Computed values

According to rev-vdW-DF2, an ordered monolayer of the thiol C2H6S (R-SH → RS* + ½ H2, R = ethyl) on bare (0001)-oriented cobalt surface (grafting density 3.81 molecules/nm², 1 per simulation cell) (remark: not checked against measurements; uncertain by about 0.2 μB) has a Δμ_spin of the ferromagnetic slab (coated − uncoated) of -0.6 μB per molecule.